1. tetragonal SiS2 (No. 122): optB88-vdW lowest optical phonon at the zone centre (negative if imaginary) 126.5 cm⁻¹
2. rhombohedral ordered Cd0.8Zn0.2S0.4Te0.6 (No. 160): PET-OMat-S (machine-learned potential) lowest optical phonon at the zone centre (negative if imaginary) 21.89 cm⁻¹
3. cubic Ru2 Ta1 Ti1 (No. 225): PET-MAD-S 1.6 (machine-learned potential) lowest optical phonon at the zone centre (negative if imaginary) 158.3 cm⁻¹
4. orthorhombic K1 La1 O6 Ti2 (No. 38): GGA-PBEsol (remark: doubtful) lowest optical phonon at the zone centre (negative if imaginary) 22.10 cm⁻¹
5. wurtzite InP, under biaxial strain of +2% in the (0001) plane: Vashishta (force field) lowest optical phonon at the zone centre (negative if imaginary) 79.47 cm⁻¹
6. LiAgF2 (R-3m): GGA-PBE lowest optical phonon at the zone centre (negative if imaginary) 88.79 cm⁻¹, mean electronic relative permittivity 3.827, long-wavelength refractive index (mean over directions) 1.956, birefringence (extraordinary less ordinary index) -0.254
7. rhombohedral ordered Hg0.5Zn0.5Se0.5Te0.5 (No. 160), under biaxial strain of -1.2% in the (0001) plane: GGA-PBE lowest optical phonon at the zone centre (negative if imaginary) 29.62 cm⁻¹
8. rhombohedral ordered ZnSe0.5Te0.5 (No. 160), under biaxial strain of -1% in the (0001) plane: Stillinger-Weber (force field) lowest optical phonon at the zone centre (negative if imaginary) 76.15 cm⁻¹